First-principles data

r2SCAN gives rock-salt PaN a density of electronic states g(E) within roughly 0.4 eV on either side of the Fermi level of 0.645 states/eV per atom.